We ran r²SCAN on Au2Sn(110) [I4/mmm] (slab thickness = 13.1 Å) (remark: doubtful) and found that its density of states within about 0.2 eV of the Fermi level is 0.366 states/eV per atom.
We ran r²SCAN+SOC on the (10-11) surface of Ca4Pt3 [R-3m] (12.4 Å film) and found that its density of states within about 0.2 eV of the Fermi level is 0.416 states/eV per atom.
We ran r²SCAN on a substitutional Bi impurity at the Cu site in orthorhombic copper germanium selenide (1 out of 10) and found that its lattice constant a is 4.203 Å, its lattice constant b is 11.77 Å, its lattice constant c is 5.452 Å, its mean distance from the doped site to its 4 nearest neighbours is 2.853 Å and its change in volume per atom is 4.201 %.
When Pt3V [P6_3/mmc] is calculated with r²SCAN, the density of states within about 0.2 eV of the Fermi level is 0.870 states/eV per atom, the spin polarisation near the Fermi level is 50.68 % and the largest spin moment on one atom is 1.232 μB. In experiments on Pt3V (phase not stated), the ordered moment is 1 μB (for V, 1.7 K, atomically ordered).
When a substitutional Au impurity at the Si site in thortveitite-type yttrium pyrosilicate (1 out of 6) is calculated with GGA-PBEsol, the substitution energy is 11.49 eV.
When HgS2Se2Zn3 [Pmm2] is calculated with HSE, the theoretical band gap is 1.63 eV.
We ran TM on B2 cobalt aluminide [Pm-3m] and found that its density of states within about 0.4 eV of the Fermi level is 0.458 states/eV per atom.
When MgPt4ScSi2 [Amm2] is calculated with r²SCAN, the density of states within about 0.4 eV of the Fermi level is 0.286 states/eV per atom.
We ran LDA on Pb4Pd [Ccce] and found that its density of states within about 0.4 eV of the Fermi level is 0.465 states/eV per atom.
We ran r²SCAN on a substitutional Pb impurity at the Si site in Mg2SiO4 (magnesium orthosilicate) [Fd-3m] (1 out of 8) and found that its lattice constant a is 8.152 Å, its mean distance from the doped site to its 4 nearest neighbours is 2.037 Å and its change in volume per atom is 3.405 %.
We ran GGA-PBEsol on a substitutional Zr impurity at the Ba site in BaSi2 (barium disilicide) [P4_332] (1 out of 8) (remark: doubtful) and found that its net spin moment of the cell is 0.510 μB and its largest spin moment on one atom is 0.168 μB.
We ran GGA-PBEsol on MgN6 (magnesium azide) [Fddd] (remark: doubtful: it relaxed to a cell whose proportions differ from the given one's by over 8%) and found that its mean electron mass is 3.01 m_e.
When PdSiTi(010) [Pnma] (slab thickness = 5.6 Å) is calculated with HSE, the theoretical band gap is 0.00 eV.
We ran GGA-PBEsol on Al3GaMn4Nb4Ru4 [P-43m] and found that its net moment is 0.23 μB/atom.
When CoSi (cobalt monosilicide) [R-3m] is calculated with WC, the density of states within about 0.4 eV of the Fermi level is 0.693 states/eV per atom, the spin polarisation near the Fermi level is -37.23 % and the largest spin moment on one atom is 0.492 μB.
When Co2Ni5Rh4 [P-1] is calculated with MACE-MPA-0 (machine-learned potential), the transverse speed of sound in a polycrystal is 3.202 km/s and the elastic Debye temperature is 460.4 K.
When Ca4Sr3Zn(110) [P4/mmm] (slab thickness = 13.7 Å) is calculated with r²SCAN+D3(BJ), the work function is 2.67 eV.
When Cu2GeSSe2 [Cmc2_1] is calculated with GGA-PBEsol, the energy of formation is -0.25 eV/atom.
When a substitutional Bi impurity at the Sr site in AlBaFO4Sr2 [I4/mcm] (1 out of 8) is calculated with LDA, the net spin moment of the cell is 1 μB and the largest spin moment on one atom is 0.292 μB.
We ran r²SCAN+SOC on a substitutional P impurity at the C site (site 4 of 4) in C4NbTaTi2 [Pmm2] (1 out of 16) and found that its density of states within about 0.4 eV of the Fermi level is 0.303 states/eV per atom.
When a neutral Ni antisite on the Sc site in GaNi2Sc [Fm-3m] (supercell of 32 atoms) is calculated with HSE, the density of states within about 0.4 eV of the Fermi level is 0.438 states/eV per atom.
We ran HSE on SnSb2Te4 [R-3m] and found that its theoretical widest gap near the Fermi level is 0.534 eV and its theoretical gap between filled and empty levels is 0.534 eV.
We ran revPBE0 on CaMg2Hg3O6 [C2/m] and found that its volume is 15.0 Å³/atom.
We ran HSE12 on CsCl-type PtSc(110) (slab thickness = 13.8 Å) and found that its density of states within about 0.2 eV of the Fermi level is 0.462 states/eV per atom.
We ran PBEsol+D3(BJ) on AgCd2GaSe4(010) [Cm] (slab thickness = 8.4 Å) and found that its electron affinity is 4.20 eV.
When IrScTi(010) [Pnma] (slab thickness = 8.6 Å) is calculated with HSE12s, the density of states within about 0.2 eV of the Fermi level is 0.757 states/eV per atom.
We ran HISS on scheelite lutetium phosphate(001) (slab thickness = 8.2 Å) (remark: doubtful: it includes the strain energy of another functional's geometry) and found that its surface energy is 0.84 J/m2.
We ran HSE on AuGaSc [P-6m2] and found that its density of states within about 0.4 eV of the Fermi level is 0.329 states/eV per atom.
We ran WC on Rh2W(010) [Pnma] (slab thickness = 8.7 Å) and found that its work function is 4.85 eV.
When Ag substituting for Mg (site 2 of 2) in Mg2ZnWO6 [R3] (1 in 8) is calculated with r²SCAN, the net spin moment of the cell is 1 μB and the largest spin moment on one atom is 0.438 μB.
We ran HSEsol on a nanosheet of H2S2Sr [P-3m1] (N = 2 layers) and found that its theoretical band gap is 4.77 eV.
We ran HSE on Ba4PbSn3O12 [Im-3m] (remark: doubtful) and found that its theoretical widest gap near the Fermi level is 1.583 eV.